Simulation summary

Compound; Space group; Case; Functional; Remark; Result
orthorhombic magnesium silicon nitride; -; substitutional carbon impurity at the nitrogen site (site 1 of 2), 1 in 16; PBE; -; "cell spin magnetic moment 1 μ_B; largest single-site spin moment (m_max) 0.675 μ_B"
In4SSe2Te; P3m1, No. 156; substitutional antimony impurity at the selenium site (site 2 of 2), 1 in 8; PBE+D3(BJ); doubtful: the moment doesn't fit the electron count, so bands are partly filled on this k-mesh; "cell spin magnetic moment 0.543 μ_B; largest single-site spin moment (m_max) 0.053 μ_B"
Rb3Cl2Br; P-6m2; S substituting for Br, 1 in 4; LDA; -; "cell spin magnetic moment 1 μ_B; largest single-site spin moment (m_max) 0.909 μ_B"
Al2Ga2NP3; C2, No. 5; substitutional germanium impurity at the nitrogen site, 1 in 4; PBE+D3(BJ); doubtful; "cell spin magnetic moment 0.106 μ_B; largest single-site spin moment (m_max) 0.035 μ_B"
germanium diselenide; I-42d, No. 122; substitutional phosphorus impurity at the selenium site, 1 in 16; PBE; -; "cell spin magnetic moment 1 μ_B; largest single-site spin moment (m_max) 0.274 μ_B"
In2O6Zn3; R3m, No. 160; substitutional aluminum impurity at the zinc site (site 3 of 3), 16.7% Al; PBEsol; doubtful; "cell spin magnetic moment 0.118 μ_B; largest single-site spin moment (m_max) 0.026 μ_B"
Al2AsP; P3m1, No. 156; neutral missing arsenic atom (site 3 of 3), 48-atom cell; HSE06; doubtful; "cell spin magnetic moment 0.500 μ_B; largest single-site spin moment (m_max) 0.039 μ_B"
CoHfNiSi2; I-4m2, No. 119; neutral silicon antisite on the cobalt site, 25-atom cell; r2SCAN; doubtful; cell spin magnetic moment 4.473 μ_B